{"formula": "gaseous GeCl3(NHtBu)", "case": "name: (tert-butylamino)trichlorogermane", "xc": "B2GP-PLYP-D3(BJ)//ωB97X-D3(BJ)", "remark": "not checked against measurements", "ionization energy without geometry relaxation [eV]": 9.44, "EA_adiab [eV]": 1.29, "E(neutral) − E(anion) at the anion's equilibrium geometry [eV]": 3.02}
{"formula": "gaseous SiCl3(NMe2)", "case": "name: trichloro(dimethylamino)silane", "xc": "ωB97M-V//ωB97X-D3(BJ)", "remark": "not checked against measurements", "ionization energy without geometry relaxation [eV]": 9.19, "first adiabatic ionization energy [eV]": 8.56, "EA_adiab [eV]": 0.18, "E(neutral) − E(anion) at the anion's equilibrium geometry [eV]": 2.34}
{"formula": "gaseous Mo(CO)5(PF3)", "case": "name: pentacarbonyl(trifluorophosphine)molybdenum", "xc": "r²SCAN-D4//ωB97X-D3(BJ)", "remark": "not checked against measurements", "ionization energy without geometry relaxation [eV]": 8.88, "first adiabatic ionization energy [eV]": 8.58, "VEA [eV]": 0.52, "EA_adiab [eV]": 1.01, "E(neutral) − E(anion) at the anion's equilibrium geometry [eV]": 2.02}
{"formula": "gaseous BrCl", "case": "name: bromine monochloride", "xc": "CCSD(T)//ωB97X-D3(BJ)", "remark": "not checked against measurements", "ionization energy without geometry relaxation [eV]": 10.90, "first adiabatic ionization energy [eV]": 10.86, "VEA [eV]": 1.02, "EA_adiab [eV]": 2.46, "E(neutral) − E(anion) at the anion's equilibrium geometry [eV]": 3.69}
{"formula": "gaseous 1,4-C6H4(NH2)2", "case": "name: 1,4-diaminobenzene", "xc": "r²SCAN-D4//ωB97X-D3(BJ)", "remark": "this method's mean absolute error is over its lab check's limit", "ionization energy without geometry relaxation [eV]": 6.89}
{"formula": "gaseous SiMe3Et", "case": "name: ethyltrimethylsilane", "xc": "PBE0-D3(BJ)//ωB97X-D3(BJ)", "remark": "not checked against measurements", "ionization energy without geometry relaxation [eV]": 9.67, "first adiabatic ionization energy [eV]": 8.63}
{"formula": "gaseous NCl2Br", "case": "name: bromodichloroamine", "xc": "r²SCAN-D4//ωB97X-D3(BJ)", "remark": "this method's mean absolute error is over its lab check's limit", "ionization energy without geometry relaxation [eV]": 9.87}
{"formula": "gaseous TiF(OH)", "case": "name: fluoro(hydroxo)titanium", "xc": "ωB97M-V//ωB97X-D3(BJ)", "remark": "not checked against measurements", "ionization energy without geometry relaxation [eV]": 7.44, "first adiabatic ionization energy [eV]": 7.25, "VEA [eV]": 0.69, "EA_adiab [eV]": 0.77, "E(neutral) − E(anion) at the anion's equilibrium geometry [eV]": 0.78}
{"formula": "gaseous WCl4(OH)", "case": "name: tetrachloro(hydroxo)tungsten", "xc": "r²SCAN-D4//ωB97X-D3(BJ)", "remark": "not checked against measurements", "ionization energy without geometry relaxation [eV]": 8.32, "first adiabatic ionization energy [eV]": 8.11, "VEA [eV]": 2.59, "EA_adiab [eV]": 2.88, "E(neutral) − E(anion) at the anion's equilibrium geometry [eV]": 3.13}
{"formula": "gaseous ReI3", "case": "name: rhenium triiodide", "xc": "r²SCAN-D4//ωB97X-D3(BJ)", "remark": "not checked against measurements", "ionization energy without geometry relaxation [eV]": 7.71, "first adiabatic ionization energy [eV]": 7.44, "EA_adiab [eV]": 2.67}
{"formula": "gaseous SnBr3", "case": "name: tin tribromide", "xc": "CCSD(T)//ωB97X-D3(BJ)", "remark": "not checked against measurements", "ionization energy without geometry relaxation [eV]": 8.99, "first adiabatic ionization energy [eV]": 8.22, "VEA [eV]": 3.35, "EA_adiab [eV]": 4.07, "E(neutral) − E(anion) at the anion's equilibrium geometry [eV]": 4.45}
{"formula": "gaseous AlCl(NMe3)", "case": "name: chloro(trimethylamine)aluminium", "xc": "CCSD(T)//ωB97X-D3(BJ)", "remark": "not checked against measurements", "ionization energy without geometry relaxation [eV]": 7.40, "first adiabatic ionization energy [eV]": 6.89}
{"formula": "gaseous RuCl2(CO)3", "case": "name: tricarbonyldichlororuthenium", "xc": "ωB97M-V//ωB97X-D3(BJ)", "remark": "not checked against measurements", "ionization energy without geometry relaxation [eV]": 9.77, "first adiabatic ionization energy [eV]": 9.28, "VEA [eV]": 2.28, "EA_adiab [eV]": 2.76, "E(neutral) − E(anion) at the anion's equilibrium geometry [eV]": 3.19}
{"formula": "gaseous InMe2Br", "case": "name: bromodimethylindium", "xc": "B2GP-PLYP-D3(BJ)//ωB97X-D3(BJ)", "remark": "not checked against measurements", "ionization energy without geometry relaxation [eV]": 9.39, "first adiabatic ionization energy [eV]": 8.78, "EA_adiab [eV]": 0.85, "E(neutral) − E(anion) at the anion's equilibrium geometry [eV]": 1.75}
{"formula": "gaseous MeOCH2CH2OMe", "case": "name: 1,2-dimethoxyethane", "xc": "CCSD(T)//ωB97X-D3(BJ)", "ionization energy without geometry relaxation [eV]": 10.02, "first adiabatic ionization energy [eV]": 9.05}
{"formula": "gaseous AgCl(PMe3)", "case": "name: chloro(trimethylphosphine)silver", "xc": "B2GP-PLYP-D3(BJ)//ωB97X-D3(BJ)", "remark": "not checked against measurements", "ionization energy without geometry relaxation [eV]": 8.98, "first adiabatic ionization energy [eV]": 8.67}
{"formula": "gaseous AsMe2", "case": "name: dimethylarsenic", "xc": "CCSD(T)//ωB97X-D3(BJ)", "remark": "not checked against measurements", "ionization energy without geometry relaxation [eV]": 7.97, "VEA [eV]": 0.60, "EA_adiab [eV]": 0.71, "E(neutral) − E(anion) at the anion's equilibrium geometry [eV]": 0.70}
{"formula": "gaseous InHF", "case": "name: fluorohydridoindium", "xc": "B2GP-PLYP-D3(BJ)//ωB97X-D3(BJ)", "remark": "not checked against measurements", "ionization energy without geometry relaxation [eV]": 8.79, "first adiabatic ionization energy [eV]": 7.71, "VEA [eV]": 1.60, "EA_adiab [eV]": 1.96, "E(neutral) − E(anion) at the anion's equilibrium geometry [eV]": 2.17}
{"formula": "gaseous Ga(NEtMe)3", "case": "name: tris(ethylmethylamido)gallium", "xc": "B2GP-PLYP-D3(BJ)//ωB97X-D3(BJ)", "ionization energy without geometry relaxation [eV]": 7.54}
{"formula": "gaseous Ti(OMe)3(SMe)", "case": "name: (methanethiolato)trimethoxotitanium", "xc": "PBE0-D3(BJ)//ωB97X-D3(BJ)", "remark": "not checked against measurements", "ionization energy without geometry relaxation [eV]": 8.17, "first adiabatic ionization energy [eV]": 7.68, "EA_adiab [eV]": 0.87, "E(neutral) − E(anion) at the anion's equilibrium geometry [eV]": 1.49}
{"formula": "gaseous IF5", "case": "name: iodine pentafluoride", "xc": "CCSD(T)//ωB97X-D3(BJ)", "remark": "not checked against measurements", "ionization energy without geometry relaxation [eV]": 13.18, "first adiabatic ionization energy [eV]": 12.63, "VEA [eV]": 0.29, "EA_adiab [eV]": 2.15, "E(neutral) − E(anion) at the anion's equilibrium geometry [eV]": 4.20}
{"formula": "gaseous WCpH2", "case": "name: (cyclopentadienyl)dihydridotungsten", "xc": "CCSD(T)//ωB97X-D3(BJ)", "remark": "not checked against measurements; a ground state's spin is unsure", "ionization energy without geometry relaxation [eV]": 7.45, "first adiabatic ionization energy [eV]": 6.79, "VEA [eV]": 0.95, "EA_adiab [eV]": 0.96}
{"formula": "gaseous 4-ClC6H4NH2", "case": "name: 4-chloroaniline", "xc": "CCSD(T)//ωB97X-D3(BJ)", "ionization energy without geometry relaxation [eV]": 8.04, "first adiabatic ionization energy [eV]": 7.72}
{"formula": "gaseous GeH2(NHMe2)", "case": "name: (dimethylamine)dihydridogermanium", "xc": "r²SCAN-D4//ωB97X-D3(BJ)", "remark": "not checked against measurements", "ionization energy without geometry relaxation [eV]": 7.62, "first adiabatic ionization energy [eV]": 7.00, "EA (adiabatic, anion made up of loosely associated fragments) [eV]": 0.32, "vertical detachment energy of the anion (weakly bound fragments) [eV]": 1.59}
{"formula": "gaseous H2CS", "case": "name: thioformaldehyde", "xc": "ωB97M-V//ωB97X-D3(BJ)", "ionization energy without geometry relaxation [eV]": 9.30, "first adiabatic ionization energy [eV]": 9.26}
{"formula": "gaseous GaF", "case": "name: gallium monofluoride", "xc": "B2GP-PLYP-D3(BJ)//ωB97X-D3(BJ)", "ionization energy without geometry relaxation [eV]": 10.61}
{"formula": "gaseous InH2(SiMe3)", "case": "name: dihydrido(trimethylsilyl)indium", "xc": "ωB97M-V//ωB97X-D3(BJ)", "remark": "not checked against measurements", "ionization energy without geometry relaxation [eV]": 8.60, "IP_ad (cation is a complex of weakly interacting fragments) [eV]": 6.69, "VEA [eV]": 0.41, "EA_adiab [eV]": 0.67, "E(neutral) − E(anion) at the anion's equilibrium geometry [eV]": 1.21}
{"formula": "gaseous Sn(SH)3", "case": "name: tris(sulfanyl)tin", "xc": "PBE0-D3(BJ)//ωB97X-D3(BJ)", "remark": "not checked against measurements", "ionization energy without geometry relaxation [eV]": 8.02, "first adiabatic ionization energy [eV]": 7.22, "VEA [eV]": 2.30, "EA_adiab [eV]": 3.04, "E(neutral) − E(anion) at the anion's equilibrium geometry [eV]": 3.50}
{"formula": "gaseous SiH3", "case": "name: silyl radical", "xc": "CCSD(T)//ωB97X-D3(BJ)", "remark": "not checked against measurements", "ionization energy without geometry relaxation [eV]": 8.84, "VEA [eV]": 0.90, "E(neutral) − E(anion) at the anion's equilibrium geometry [eV]": 1.85}
{"formula": "gaseous AlCl(NMe2)2", "case": "name: chlorobis(dimethylamido)aluminium", "xc": "r²SCAN-D4//ωB97X-D3(BJ)", "remark": "this method's mean absolute error is over its lab check's limit", "ionization energy without geometry relaxation [eV]": 7.58}
{"formula": "gaseous Cu(acac)(NCMe)", "case": "name: (acetonitrile)(acetylacetonato)copper", "xc": "PBE0-D3(BJ)//ωB97X-D3(BJ)", "remark": "not checked against measurements; the double hybrid and the other functionals disagree", "ionization energy without geometry relaxation [eV]": 6.75, "first adiabatic ionization energy [eV]": 6.37}
{"formula": "gaseous GeH(NH2)3", "case": "name: triaminogermane", "xc": "B2GP-PLYP-D3(BJ)//ωB97X-D3(BJ)", "remark": "not checked against measurements", "ionization energy without geometry relaxation [eV]": 9.17, "first adiabatic ionization energy [eV]": 8.56}